r2SCAN on HSE06 geometries gives a pair made of oxygen replacing nitrogen and a hydrogen interstitial in cubic boron nitride (BN) (space group F-43m) (charge +1, spin 1/2, about C3v symmetry, nucleus: N with 4 B at 1.52 to 1.58 Å, 3.26 Å from the atom with the most spin, mean of 3 alike) (remark: this charge is never the stable one) a ¹⁴N nuclear quadrupole coupling constant of -0.44 MHz and a net unpaired spin inside the atomic Voronoi polyhedron of 0.003 electrons.

r2SCAN on HSE06 geometries gives a pair made of calcium replacing zirconium and nitrogen replacing oxygen in monoclinic zirconium oxide (charge +2, spin 1/2, on the O site with 3 Zr at a mean 2.09 Å, about C1 symmetry, nucleus: N with 2 O at 1.33 to 1.37 Å, 2 Zr at 2.48 to 2.58 Å and 1 Ca at 2.94 Å, part of the defect and with the most spin) a ¹⁴N nuclear quadrupole coupling constant of 4.92 MHz and a net unpaired spin inside the atomic Voronoi polyhedron of 0.632 electrons.

r2SCAN on HSE06 geometries predicts that a pair made of aluminum replacing gallium and cadmium replacing gallium in hexagonal gallium(III) nitride (charge 0, spin 1/2, about Cs symmetry, nucleus: N with 3 Ga at 1.90 to 1.92 Å and 1 Cd at 2.14 Å, 3.55 Å from the atom with the most spin, mean of 2 alike) has a ¹⁴N nuclear quadrupole coupling constant of -0.84 MHz and a net unpaired spin inside the atomic Voronoi polyhedron of 0.056 electrons.

r2SCAN on HSE06 geometries gives nickel replacing aluminum in wurtzite aluminum nitride (charge -2, spin 1/2, about Cs symmetry, nucleus: N with 3 Al at 1.81 to 1.83 Å and 1 Ni at 2.07 Å, 2.07 Å from the atom with the most spin, mean of 2 alike) (remark: the sign means little, as η is near 1) a ¹⁴N nuclear quadrupole coupling constant of 0.51 MHz.